## gas-phase reaction TiCl3I → TiCl3 + I
PBE0-D3(BJ) results
R(Ti-I_LG) in the reactant, LG = leaving group: 2.532 angstrom
total WMBO to the leaving ligand: 1.17
relaxed force constant of the cleaved bond, before cleavage: 180 N/m
net charge on the dissociating ligand in the undissociated reactant from Bader analysis: -0.41 e
electronic dissociation energy with fragments kept at their geometries in the reactant: 286 kJ/mol